## monoclinic NaMgSbS3 (#11)
r2SCAN+rVV10 results
formation energy from the elements: -1.1 eV atom⁻¹

## triclinic CsEuTe3O8 (#2)
r2SCAN results
formation energy from the elements: -1.7 eV atom⁻¹

## monoclinic Rb2CrNpSe4 (#10)
r2SCAN+rVV10 results
formation energy from the elements: -1.4 eV atom⁻¹

## Ba3SnTe4 (P4/mmm)
r2SCAN+rVV10 results
formation energy from the elements: -1.6 eV atom⁻¹

## Rb2KPb2F7 (C2/m)
r2SCAN results
formation energy from the elements: -2.7 eV atom⁻¹

## Mg17Al11Sn (Cm)
r2SCAN results
formation energy from the elements: 0.0 eV atom⁻¹

## tetragonal Zr3Pt12Ga (#123)
r2SCAN results
formation energy from the elements: -1.0 eV atom⁻¹

## rhombohedral CsPdF6 (#166)
r2SCAN results
formation energy from the elements: -1.8 eV atom⁻¹

## monoclinic K3Sc2US6 (#12)
r2SCAN results
formation energy from the elements: -1.9 eV atom⁻¹

## C12H18N2O2 (C2/c)
r2SCAN+rVV10 results
formation energy from the elements: -0.2 eV atom⁻¹

## Pd9Pt2Au (P4/mmm)
r2SCAN results
formation energy from the elements: 0.0 eV atom⁻¹

## orthorhombic V2Ru3Ge (#65)
r2SCAN results
formation energy from the elements: -0.4 eV atom⁻¹

## orthorhombic Pd6PtGa2 (#69)
r2SCAN results
formation energy from the elements: -0.4 eV atom⁻¹

## monoclinic C22H27Cl2NSn (#5)
r2SCAN+rVV10 results
formation energy from the elements: -0.1 eV atom⁻¹

## tetragonal La3YGa4 (#123)
r2SCAN results
formation energy from the elements: -0.6 eV atom⁻¹

## orthorhombic Fe2Rh3Ir3 (#47)
r2SCAN results
formation energy from the elements: -0.1 eV atom⁻¹